Calculated properties

We ran PBEsol on neutral Vac_Hf in ordered Hf0.5Zr0.25Ti0.25O2 [P-42m] (24-atom host supercell) (remark: doubtful) and found that its total spin moment per cell is 0.029 μ_B and its largest local spin magnetic moment μ_spin is 0.004 μ_B.
When P_S in pyrite iron(II) disulfide [Pa-3] (x_P = 12.5%) is calculated with PBE+U, the total spin moment per cell is 6.963 μ_B and the largest local spin magnetic moment μ_spin is 2.305 μ_B.
When Ge_N in nitratine (sodium nitrate) [R-3c] (1 out of 6) is calculated with r²SCAN, the total spin moment per cell is 1 μ_B and the largest local spin magnetic moment μ_spin is 0.216 μ_B.
We ran SCAN on Si_B (site 1 of 2) in GaB2As3 [P3m1] (1 out of 8) (remark: doubtful) and found that its total spin moment per cell is 0.444 μ_B and its largest local spin magnetic moment μ_spin is 0.022 μ_B.
We ran r²SCAN on neutral Vac_Mg (next to 3 Se and 1 Te) in Mg6S2Se3Te [P3m1] (48-atom host supercell) (remark: doubtful: the moment doesn't fit the electron count, so bands are partly filled on this k-mesh) and found that its total spin moment per cell is 0.666 μ_B and its largest local spin magnetic moment μ_spin is 0.205 μ_B.
We ran r²SCAN on Sb substituting for Bi (7-fold site) in MnBi2Se4 [P-1] (1 in 8) (remark: not the ground state) and found that its total spin moment per cell is 20 μ_B and its largest local spin magnetic moment μ_spin is 4.419 μ_B.
We ran r2SCAN+D4 on P_Se in β-indium monoselenide (1 out of 16) (remark: doubtful: the moment doesn't fit the electron count, so bands are partly filled on this k-mesh) and found that its total spin moment per cell is 0.556 μ_B and its largest local spin magnetic moment μ_spin is 0.090 μ_B.
We ran PBEsol on Au_Pt in rubidium tetrachloroplatinate (Rb2PtCl4) [P4/mmm] (1 out of 4) and found that its total spin moment per cell is 0.999 μ_B and its largest local spin magnetic moment μ_spin is 0.401 μ_B.
We ran WC on Si_As in rhombohedral sodium hexafluoroarsenate [R-3] (1 out of 4) and found that its total spin moment per cell is 0.999 μ_B and its largest local spin magnetic moment μ_spin is 0.126 μ_B.
When N substituting for O (6-fold site) in Sr2HfTiO6 [I4/m] (16.7% N) is calculated with revPBE, the total spin moment per cell is 1 μ_B and the largest local spin magnetic moment μ_spin is 0.544 μ_B.
When K_Sr in ordered SrHf0.5Zr0.5O3 [I4/m] (1 out of 8) is calculated with revPBE (remark: doubtful), the total spin moment per cell is 0.295 μ_B and the largest local spin magnetic moment μ_spin is 0.020 μ_B.
We ran LDA on Pb_In in corundum-type indium(III) oxide (1 out of 12) (remark: doubtful) and found that its total spin moment per cell is 0.396 μ_B and its largest local spin magnetic moment μ_spin is 0.087 μ_B.